First-principles data

At the r²SCAN level, Sr2Rh3Cu (R-3m) shows a bulk modulus B of 100 GPa.
At the r²SCAN level, Zr6NbIn (Pm-3) shows a bulk modulus B of 101 GPa.
At the r²SCAN level, CoRhAs (P4/nmm) shows a bulk modulus B of 201 GPa.
At the r²SCAN level, ScRh2Cu (P4/mmm) shows a bulk modulus B of 175 GPa.
At the r²SCAN+U level, La4Mn5Si4O22 (C2/m) shows a bulk modulus B of 142 GPa.
According to r²SCAN, YRhP (P213) has a bulk modulus B of 133 GPa.
According to r²SCAN, La2MgSn2 (P4/mbm) has a bulk modulus B of 56 GPa.
According to r²SCAN+rVV10, YSbTe (I4/mmm) has a bulk modulus B of 67 GPa.